First-principles data

With transition-state theory on rev-vdW-DF2//r²SCAN+rVV10, we obtain for the reaction [C5H7O2]* + Mo(NtBu)2(NMe2)2 → NMe2* + [C5H7O2]Mo(NtBu)2(NMe2)* (Mo(NtBu)2(NMe2)2 = bis(tert-butylimido)bis(dimethylamido)molybdenum) at a full inhibitor layer of acetylacetone (enol) (bound by Hacac → C5H7O2* + ½ H2; 3.4 per nm²), less one molecule per cell, on bare TiN(100) (1.78 nm² cell, gas at 10 Pa) (remark: not checked against measurements; an unconfirmed saddle; other bonds change too; with estimated vibrations) a lg(r_net / s⁻¹) per site, competing pathways excluded, T = 150 °C of -37.1, a lg(r_net / s⁻¹) per site, competing pathways excluded, T = 250 °C of -31.4 and a lg(r_net / s⁻¹) per site, competing pathways excluded, T = 350 °C of -27.5.
Calculations on w-Al0.75Sc0.25N:In with In at 8.33% of cation sites (zero stress, one Al32Sc12In4N48 special quasirandom structure (SQS)) with HSE06 (remark: the same calculation in r2SCAN+rVV10 missed its lab check) yield a basal-plane high-frequency permittivity ε∞,11, 3 ∥ c of 4.75 and a high-frequency relative permittivity ε∞ along c of 4.95.
Calculations on an ordered monolayer of the phosphonic acid C11H25O3P (R-PO(OH)2 → RPO3H* + H*, R = undecyl, H* on a surface anion) on bare (-111) surface of the monoclinic polymorph of HfO2 (coverage 4.58 molecules nm⁻², 2 per surface cell) with rev-vdW-DF2 (remark: a proton has passed between the heads, so the equation gives their average form) yield a number of gauche defects in the tails of 0 per cell, an average number of bonds between adsorbate and surface, Nb of 1.5 per molecule and a mean bond length between adsorbate O and surface Hf of 2.16 angstrom.
Calculations on the reaction TaF5(g) + 5 Al(CH3)3(g) → Ta(s) + 5 Al(CH3)2F(g) + 5 CH3(g) with rev-vdW-DF2 (remark: this method missed its lab check, putting depositions too far uphill) yield an electronic reaction energy ΔEr of 7.09 eV, a reaction free energy ΔG(T = 200 °C, pi = 1 bar for each gas) of 3.91 eV, a reaction free energy ΔG(T = 300 °C, pi = 1 bar for each gas) of 3.33 eV and a reaction free energy ΔG(T = 400 °C, pi = 1 bar for each gas) of 2.76 eV.
Calculations on Ge–Ge bond cleavage in the SiGe cluster model GeH(SiH3)2-GeH3 by F⁻ in aqueous solution (3 extra explicit H2O, [etchant] = 1 M, direct route, no adduct) with ωB97M-V/SMD//B3LYP-D4 (remark: this method missed its lab check) yield an electronic energy ΔE of the prereaction complex referenced to the free reactants of -24.4 kJ mol⁻¹, an electronic energy of the first transition state relative to the separated reactants (Ge-F forms, Ge-O forms and Ge-Ge breaks) of 88.9 kJ/mol, a relative electronic energy of the bond-cleaved intermediate with a new group on the central atom (separated reactants as zero) of 78.9 kJ mol⁻¹, an Eel(TS2, H transfer) − Eel(separated reactants) of 120.6 kJ mol⁻¹ and an E_elec(PC) rel. to isolated reactants of 21.8 kJ mol⁻¹.
Calculations on the splitting of a free RuH2(PF3)3 molecule into neutral RuH(PF3)3 and H fragments with PBE0-D3(BJ)//ωB97X-D3(BJ) (remark: not checked against measurements) yield a bond strength (BDE, 0 K) of 3.00 eV.
Calculations on a pair made of the chlorine interstitial and a substitutional sulfur atom in diamond cubic silicon (charge 0, spin 1/2, about Cs symmetry, nucleus: Si with 4 Si at 2.35 to 2.36 Å, 5.61 Å from the atom with the most spin, mean of 2 alike) with DD-PBE0 on HSE06 geometries yield an integrated spin magnetization in the atom's Voronoi volume of 0.018 electrons.
With RPBE, we obtain for the S-decorated 52.2° Σ75 (3 -4 0)/(2 -11 10) asymmetric GB of CsCl-structured RuAl (lowest arrangement found, 3.0 solute atoms per nm²) (remark: not checked against measurements; the solute changed the boundary's structure) an avg. per-solute segregation energy (ref. ground-state site in bulk RuAl, negative = attractive) of -3.57 eV.
With r2SCAN, we obtain for the 60° perfect dislocation in boron arsenide [F-43m, #216] (Burgers vector 1/2⟨110⟩, line along ⟨110⟩, glide plane (111), core structure: glide set, with a 5/7 ring and a single period, dipole array with cores 17 Å apart) (remark: not checked against measurements) a min. ΔV_Voronoi/V_bulk, B core of -10.1 % and an upper limit of the per-atom Voronoi volume change with respect to the perfect crystal, B core of 16.4 %.
With optB88-vdW//r²SCAN+rVV10, we obtain for the reaction Mo(NMe2)4 → C8H23MoN4* + H* (by C-H scission; Mo(NMe2)4 = tetrakis(dimethylamido)molybdenum) on clean Pt(111) (A = 1.07 nm² per cell) (remark: not checked against measurements; its electronic state is in doubt) a reaction energy to the adsorbed products, relative to the separated reactants of -3.52 eV.
Calculations on an O atom (bonded to 4 Zn; 3.51 Å from the defect) at interstitial H (charge -1; as a hydroxyl; nearest metals Zn at 2.4 Å, Zn at 2.4 Å, In at 2.6 Å, Zn at 2.7 Å and Zn at 2.7 Å) in amorphous In-Ga-Zn oxide (In:Ga:Zn = 1:3:6) with r2SCAN (remark: such values missed their lab check; a learned potential made the glass; metals trap two of the electrons, and in HSE06 such forms are almost never as stable as charge +1) yield a ¹⁷O C_Q of 1.66 MHz and an EFG asymmetry parameter η of 0.81.
Calculations on wurtzite ZnO with Mg on 33.3% of the cation sites ((0001) film at 0% biaxial strain, one quasi-random Zn32Mg16O48 cell, single domain) with PBEsol (remark: not checked against measurements) yield a piezoelectric tensor component e33 of 1.38 C/m², a piezoelectric tensor component e31 of -0.64 C/m², a piezoelectric tensor component e15 of -0.47 C/m² and an effective piezoelectric stress coefficient e31,f of a clamped film of -1.38 C/m².